First-principles data

Task: estimate the DFT-PBEsol result for a (001)-oriented beta-TaNO surface (#14) (thickness t = 10.2 Å).
Answer: conduction band minimum below the vacuum level 5.19 eV

Task: estimate the DFT-PBE result for a (001)-oriented HfTiO4 surface (#14) (thickness t = 5.2 Å).
Answer: average distance from each atom to its closest neighbor 1.866 angstrom, separation of the film's two opposite outermost atomic planes 4.108 angstrom and smallest interatomic separation 1.800 angstrom

Q: What does DFT-PBE give for a neutral Pd-site vacancy in Cs2PdCl4 (#123) (28 atoms/cell)?
A: The computed largest spacing between adjacent energy levels near the Fermi level is 2.248 eV and the computed ε(lowest unoccupied) − ε(highest occupied) is 0.000 eV.

Q: What does DFT-PBE give for a neutral H interstitial in AlB2-type HfB2 (P6/mmm) (24-atom cell, Hf-rich) (remark: doubtful: it includes the strain energy of another functional's geometry)?
A: The E_f is 1.90 eV.